DFT results

| formula | symmetry | system | method | result |
|---|---|---|---|---|
| rhombohedral CuLaO3 | - | +0.5% (0001) biaxial strain | DFT-PBEsol | electronic density of states near the Fermi level (within about 0.2 eV) 0.271 states/eV per atom; total energy per atom referenced to zero strain 0.315 meV atom⁻¹ |
| ZrNb2Si2C5 | P3m1 | P3m1 order with 30% unlike pairs | revTPSS | electronic density of states near the Fermi level (within about 0.4 eV) 0.299 states/eV per atom |
| Ba2GeS8SiSr2 | #6 | - | DFT-HSE06 | mean bond length between the Si site and its 4 nearest neighbours 2.120 Å |
| RbAu2PSe4 | I222 | +2.25% biaxial strain in the (001) plane | DFT-HSE06 | cell volume per atom 31.8 Å³ per atom |